According to r2SCAN, substitutional Ge_(1−x)P_x (Fd-3m, x = 3.12%, [P] = 1.4×10²¹ cm⁻³) (periodically repeated neutral dopants, lattice constants fixed at the undoped r2SCAN values, no SOC, L-point conduction band edge) (remark: not checked against measurements; the Fermi level is uncertain; the sampled k-points may miss some valleys) has an E$_F$ − E$_C$ of 0.527 eV.
At the G0W0 from r²SCAN + r²SCAN relaxation energies level, Re$_{Ga}$ in indium gallium zinc oxide (R3m) (remark: spin-orbit coupling matters here, and is left out; less sure for a partly filled d or f shell; an unsure finite-size correction; the host's gap may be too narrow; not converged with the cell's size; not checked against measurements) shows an ε(4+/3+) − E$_v$ of 0.74 eV.
At the PBEsol on rescaled r²SCAN geometries level, a freestanding [110]-oriented nanowire, 0.73 nm in diameter, of gold (Fm-3m) (7 atoms per period) (remark: this method missed its lab check on elements' work functions) shows a WF of 5.13 eV.
According to r²SCAN+rVV10, the reaction aniline → NHPh* + H* (by N-H scission, opening one of the surface's Si-Si bonds) on Si(100)-(2×1), with one Cl on each dimer atom (1.18 nm² cell) has a H–Si separation at the saddle point for the bond that forms of 1.76 Å, a N–Si separation at the saddle point for the bond that forms of 1.83 Å, a N–H separation at the saddle point for the bond that breaks of 1.27 Å, a Si-Si distance at the transition state, for a bond that the reaction breaks of 3.45 Å and a minimum possible magnitude of the transition state's imaginary frequency of 1077 cm⁻¹.